First-principles data

- Li3RuO4 in P2/c, neutral Li vacancy (site 1 of 3), 32-atom cell: HSE06 calculated widest gap near the Fermi level 1.454 eV, calculated gap between filled and empty levels 1.454 eV, net spin moment of the cell 1 μB, largest spin moment on one atom 1.713 μB
- Se3 Ta1 Te1 W1 in P3m1, No. 156, Sb on the Ta site (SbTa) (next to 3 Se and 3 Te), site fraction 1/8: r2SCAN+rVV10 (remark: doubtful: the cells may differ in a second way, such as a distortion that only some of them made, so their differences needn't come from the stated change) density of states within about 0.4 eV of the Fermi level 0.314 states/eV per atom